First-principles data

DFT (r2SCAN) predicts that Sc₃TlC (scandium thallium carbide) (No. 221) has a C11 of 232 GPa, a C12 of 41.9 GPa and a C44 of 87.0 GPa. hybrid DFT (HSE06) gives Ag₂UO₂(SeO₃)₂ (No. 14) a computed min. direct gap of 3.27 eV, a computed E_gap with SO coupling of 3.01 eV and a computed smallest direct gap including spin–orbit coupling (SOC) of 3.01 eV. DFT (r2SCAN) predicts that ScZrPt₄Si₂ (scandium zirconium platinum silicide) (No. 38) has a compression modulus of 203 GPa. r²SCAN+U predicts that KNiPaO₄ (potassium nickel protactinium oxide) (No. 74) has a protactinium 5f occupation number per atom of 1.6, a barycentre of the filled part of the Pa 5f band referenced to the valence band edge E_v of -1.61 eV, an oxygen 2p occupation number per atom of 4.8 and a barycentre of the filled part of the O 2p band referenced to the valence band edge E_v of -2.08 eV. r²SCAN+rVV10 predicts that C₄H₉NO₄S (No. 7) has an average net Bader charge per C atom of 0.80 e, an average net Bader charge per H atom of 0.33 e, an average net Bader charge per O atom of -1.26 e, an average net Bader charge per N atom of -1.17 e and an average net Bader charge per S atom of 0.03 e. DFT (r2SCAN) gives CaMg6Cu6 (Immm) a volume-normalized absorption cross section of a small nanosphere in water (400–700 nm) of 26 μm²/μm³ and a volume-normalized absorption cross section of a small nanosphere in water (700–1350 nm) of 1.7 μm²/μm³. DFT (r2SCAN) gives LaYAu2Si2 (P-3m1) a first-neighbor distance r(Au–Si) of 2.50 angstrom, a first-neighbor distance r(Y–Au) of 3.11 angstrom and a first-neighbor distance r(La–Si) of 3.26 angstrom. r²SCAN+rVV10 gives TlTeF₅ (No. 62) an average net Bader charge per Tl atom of 0.92 e, an average net Bader charge per Te atom of 2.78 e and an average net Bader charge per F atom of -0.74 e. DFT (r2SCAN) gives LiLaSn2 (Cmcm) a N_5d(E_F) of La in states/(eV·La atom) of 0.41, a N_4f(E_F) of La in states/(eV·La atom) of 0.098, a N_5s(E_F) of Sn in states/(eV·Sn atom) of 0.032 and a N_5p(E_F) of Sn in states/(eV·Sn atom) of 0.20. DFT (r2SCAN) gives La₄PdSi₃ (lanthanum palladium silicide) (No. 25) a spontaneous magnetization of 0.005 T and a spin polarization P at the Fermi energy of 33 %. r²SCAN+rVV10 gives CaLa₂As₂ (calcium lanthanum arsenide) (No. 127) an imaginary part of the interband dielectric function at 0.5 eV of 9.8, an imaginary part of the interband dielectric function at 0.75 eV of 14, an imaginary part of the interband dielectric function at 1 eV of 15, an imaginary part of the interband dielectric function at 1.25 eV of 13, an imaginary part of the interband dielectric function at 1.5 eV of 8.4 and an imaginary part of the interband dielectric function at 2 eV of 8.3. DFT (r2SCAN) gives Tl4UO2(PO4)2 (P42/nmc) a ΔH_f of -2.18 eV/atom. DFT (r2SCAN) gives Zr6In2H (Fm-3m) a zirconium 4d occupation number per atom of 3.1, a band center ε_4d − E_F of occupied Zr states of -1.50 eV, an indium 5s occupation number per atom of 1.1, a band center ε_5s − E_F of occupied In states of -6.28 eV, an indium 5p occupation number per atom of 2.5 and a band center ε_5p − E_F of occupied In states of -2.34 eV. DFT (r2SCAN) predicts that ordered Sr₀.₉₅Ca₀.₀₅ (No. 123) has an average QTAIM atomic volume of Sr of 55.2 Å³ and an average QTAIM atomic volume of Ca of 79.2 Å³. r²SCAN shifted to the HSE06 gap + spin-orbit coupling gives W₃Te₄Se₂ (No. 187) a computed optical absorption onset relative to E_g of 0.78 eV, an E_onset (direct absorption, α = 10/μm) of 1.66 eV, a direct-transition absorption coefficient α(589 nm) of 22 per μm and a maximum theoretical PV efficiency for a 0.5-micrometer-thick absorber (direct absorption only) of 6.9 %. DFT (r2SCAN) gives Mg3Pd2Ga (Fd-3m) a real part of the dielectric function at 633 nm of -11 and a dielectric loss factor ε″ at 633 nm wavelength of 25. DFT (r2SCAN) predicts that intermetallic NbNiZn (No. 189) has an unscreened Drude plasma frequency ħω_p of 3.83 eV, a smallest eigenvalue of the unscreened plasma frequency tensor of 1.57 eV, an energy of the lowest-lying plasmon of 16.05 eV, a total solar absorptance of an opaque surface of 40 %, a fraction of daylight transmitted by a 10-nm-thick film of 17 % and a hyperbolic window width of 0.00 eV. r²SCAN+U gives Ti₃V₂W(PO₄)₆ (No. 146) a C11 of 225 GPa, a C12 of 113 GPa, a C13 of 96.1 GPa, a C33 of 169 GPa, a C44 of 70.3 GPa and a C14 of -2.8 GPa. DFT (r2SCAN) predicts that ordered TiIn₀.₂Al₀.₈ (No. 123) has a real part of the dielectric function at 633 nm of 1.8 and a dielectric loss factor ε″ at 633 nm wavelength of 18. DFT (r2SCAN) predicts that Mo₃C₂ (molybdenum carbide) (No. 167) has an unscreened Drude plasma frequency ħω_p of 4.61 eV, a smallest eigenvalue of the unscreened plasma frequency tensor of 4.55 eV, a Q_LSP (−ε′/ε″) at 633 nm of 0.07, a total solar absorptance of an opaque surface of 37 %, a fraction of daylight transmitted by a 10-nm-thick film of 17 % and a hyperbolic window width of 0.00 eV. DFT (r2SCAN) gives Y2Cu4Zn3Al (P-4m2) a shear elastic modulus of 22.9 GPa, an E of 63.6 GPa, a Poisson ratio of 0.39, a density ρ of 6.50 g cm⁻³, a bulk modulus of 97.6 GPa and a universal anisotropy index A^U of 2.6. r²SCAN+U predicts that La₃CoAl₂O₉ (lanthanum cobalt aluminum oxide) (No. 164) has a pressure coefficient of the band gap dE_g/dP of 14.2 meV/GPa, a computed band gap volume deformation potential of -3.03 eV, a computed a_V (lowest direct gap) of -3.04 eV and a bulk modulus of 214 GPa. DFT (r2SCAN) predicts that intermetallic NbMnFeSn (No. 216) has a tin 5s occupation number per atom of 1.3, a band center ε_5s − E_F of occupied Sn states of -8.92 eV, a tin 5p occupation number per atom of 3.1 and a band center ε_5p − E_F of occupied Sn states of -3.97 eV. DFT (r2SCAN) gives Li3NdTb2Se6 (C2/m) a ΔH_f of -1.95 eV/atom. r²SCAN shifted to the HSE06 gap predicts that Zn₂InGaO₅ (zinc indium gallium oxide) (No. 8) has an index of refraction at 589 nm almost perpendicular to the ab-plane of 1.98, a n_b(589 nm) of 1.99 and a real part of the refractive index at 589 nm with the electric field 3° off the a axis of 2.00. DFT (r2SCAN) predicts that La₂Ni₄PtGe₃ (lanthanum nickel platinum germanide) (No. 115) has a plasma energy of 4.00 eV, an rms Fermi velocity ⟨v_F²⟩^(1/2) of 3.91 ×10⁵ m/s, a λ × ρ_0 of 12.8 ×10⁻¹⁶ Ω m², a lowest Drude plasma frequency of 2.17 eV, a largest principal plasma frequency of 4.66 eV and a product of resistivity and electron mean free path along the most favourable axis of 9.56 ×10⁻¹⁶ Ω m². DFT (r2SCAN) gives intermetallic CaScPt (No. 129) an average net Bader charge per Ca atom of 1.35 e, an average net Bader charge per Sc atom of 1.48 e and an average net Bader charge per Pt atom of -2.82 e. DFT (r2SCAN) predicts that KNiAu₃(CN)₆ (No. 149) has a fully spin-polarised energy range at the top of the valence band of 0.15 eV and an E_CBM(opposite spin) − E_CBM of 0.04 eV. DFT (r2SCAN) gives SmNi2B2 (C2/c) a shortest B–B distance of 1.77 angstrom, a first-neighbor distance r(Ni–B) of 2.03 angstrom and a first-neighbor distance r(Sm–B) of 2.73 angstrom. DFT (r2SCAN) gives intermetallic Zr₃Al₅ (No. 47) a mean imaginary dielectric constant ε₂ due to interband transitions at wavelengths of 800 to 2500 nm of 30. r²SCAN+rVV10 predicts that Y₆Sb₂TeSe₃ (No. 12) has a shear elastic modulus of 43.2 GPa, an E of 109 GPa, a Poisson ratio of 0.26, a density ρ of 5.98 g cm⁻³, a bulk modulus of 75.0 GPa and a universal anisotropy index A^U of 1.6. r²SCAN+rVV10 predicts that Cs6PaO6 (R-3) has a ρλ product along the least favorable axis of 94.6 ×10⁻¹⁶ Ω m² and a current spin polarisation P of -100 %.